Calculated properties

TiSi [Cmcm], (010) surface, 9.3 Å film by PET-OMat-S (machine-learned potential) → E$_{surf}$ 1.69 J/m2
monoclinic SrTeF$_{6}$ [C2/m] by GGA-PBEsol → unit-cell edge length a 10.95 Å, unit-cell parameter b 6.337 Å, c-axis lattice parameter 6.320 Å, mass density 3.055 g/cm^3, mean distance to the closest neighbouring atom 2.119 Å, lattice angle β of the conventional cell 125.3 degrees
Ta2SnO6 [C2/c] by PBEsol0+SOC → theoretical E$_{g}$ 3.65 eV
monoclinic WMo$_{3}$Se$_{5}$Te$_{3}$ [Pm], neutral vacancy on the Mo sublattice (site 2 of 3), 24-atom cell, from the pure elements by PET-OMat-S (machine-learned potential) (remark: doubtful: it includes the strain energy of another functional's geometry) → E$_{f}$ 3.51 eV
tetragonal LaAgMoWO$_{8}$ [I-4] by PET-OMat-S (machine-learned potential) → incompressibility 69 GPa
In3Ga4Ge2 [P-62m], (10-10) surface, 12.5 Å film by SG4 → near-Fermi-level density of states (DOS, window half-width ≈ 0.2 eV) 0.423 states/eV per atom
Y3Pd2Sn3 [P-62m] by GGA-PBEsol (remark: without LO-TO splitting) → maximum zone-center phonon frequency (no LO-TO splitting) 182 cm⁻¹
orthorhombic Sc$_{2}$TiRu$_{3}$Si$_{3}$(010) slab [Amm2], 17.4 Å film by vdW-DF3-opt2 → theoretical E$_{g}$ 0.00 eV
Au$_{2}$Ag$_{12}$In$_{5}$, film with its surfaces parallel to the (100) planes, about 13 Å thick (on the ordered crystal's own axes), with Al for the outermost In by r²SCAN → near-Fermi-level density of states (DOS, window half-width ≈ 0.2 eV) 0.312 states/eV per atom
hexagonal CaPtSn(10-10) slab [P-62m], 12.7 Å film by SG4 → near-Fermi-level density of states (DOS, window half-width ≈ 0.2 eV) 0.505 states/eV per atom
rhombohedral Al$_{2}$CO [R-3m] by r²SCAN → unit-cell edge length a 6.121 Å, c-axis lattice parameter 29.21 Å
tetragonal SrPdRuGe$_{2}$(100) slab [I-4m2], 6.3 Å film by r²SCAN → theoretical E$_{g}$ 0.00 eV